First-principles data

Ca$_{2}$Pd$_{2}$Ge$_{3}$ [No. 63] | DFT-r2SCAN | plasma frequency ω$_{p}$: 3.02 eV | square root of the mean-square Fermi velocity: 4.78 ×10⁵ m/s | ρ$_{0}$ × λ: 27.4 ×10⁻¹⁶ Ω m² | minimum unscreened plasma frequency: 2.07 eV | maximum plasma energy ħω_p: 3.88 eV | figure of merit ρλ along the optimal transport axis: 17.9 ×10⁻¹⁶ Ω m²
In$_{3}$NpCl$_{7}$ [No. 8] | DFT-HSE06 | computed electronic band gap: 1.6 eV
CoRh$_{2}$Al$_{3}$ [No. 123] | DFT-r2SCAN | bulk elastic modulus: 205 GPa
TbRuGe [Pnma], 99Ru Mössbauer spectrum | DFT-r2SCAN | ruthenium isomer shift referenced to metallic ruthenium: -0.37 mm/s | quadrupolar coupling constant at the Ru nucleus: 0.55 mm/s | Ru-site V$_{zz}$: 7.06 ×10²¹ V/m² | EFG asymmetry (Ru): 0.16
Au4SiP8 [I41/a] | DFT-r2SCAN | C$_{11}$: 103 GPa | C$_{12}$: 48.2 GPa | C$_{13}$: 64.2 GPa | C$_{33}$: 174 GPa | C$_{44}$: 62.0 GPa | C$_{66}$: 47.4 GPa
BaMn(PO4)2 [P-3] | r²SCAN+U | Ba-site V$_{zz}$: 8.87 ×10²¹ V/m² | EFG asymmetry (Ba): 0.00 | abs(C$_{Q}$) for Ba: 50.6 MHz | frequency of the uppermost Ba NQR line: 25.3 MHz | Mn-site V$_{zz}$: -0.96 ×10²¹ V/m² | EFG asymmetry (Mn): 0.00
K$_{2}$AcNpO$_{6}$ [No. 14] | DFT-r2SCAN | m$_{h}$* at 6° from [10$\bar{1}$]: 1.5 m_0 | hole eff. mass (26° from bc-plane normal): 1.6 m_0 | effective mass of holes in the b direction: 1.9 m_0
Rb$_{2}$Te$_{2}$ [No. 189] | DFT-HSE06 | computed electronic band gap: 1.2 eV